Calculated properties

We ran r2SCAN+rVV10 on the reaction Zr-O + H2 → Zr-H + H-O of one molecule with one Zr-O bond in ZrO₂ glass (after reaction at one 2.07 Å bond chosen for a low-lying TS, a site with 6 O neighbors on the attacked Zr and 3 Zr on the leaving O, at 126° and 129° to the bond) (remark: a learned potential made the glass; other bonds change too; the attacked bond doesn't fully break) and found that its Zr···O separation of the attacked centre and the leaving atom is 2.20 Å, its Zr···H separation of the attacked centre and the guest molecule's attacking atom is 2.04 Å, its distance between the attacking H of the molecule and the transferred H is 3.36 Å and its distance between the leaving O and the transferred H is 0.99 Å.